Compound; Space group; Theory; Remark; Highest optical phonon frequency at Γ [cm-1]
K2AgRhH6; P-3m1; HISS; without LO-TO splitting; 1891